harmonic transition-state theory on rev-vdW-DF2 gives the reaction Ru(EtCp)(dmpd)* → Ru(dmpd)* + (EtCp)* on Ru(0001) precovered with 7.5 O per nm² (1.59 nm² cell, dmpd: 2,4-dimethylpentadienyl) (remark: this method missed its lab check on clean surfaces' barriers; any barrier to entering the layer is left out; DFT didn't follow the whole path; may be too fast, as any rise to the separated fragments isn't counted) a log10 γ (reaction probability per gas-phase collision with the surface, no blocking by the layer, 300 °C) of -5.7.

harmonic transition-state theory on optB88-vdW//rev-vdW-DF2 gives BH$_3$* → BH$_2$* + H* on Mo(110) already carrying 1.7 × 10¹⁴ (CH$_3$)$_3$CN/cm² (1.75 nm² cell) (remark: the same calculation in rev-vdW-DF2 missed its lab check on clean surfaces' barriers; any barrier to entering the layer is left out) a log10 γ (reaction probability per gas-phase collision with the surface, no blocking by the layer, 300 °C) of 0.0.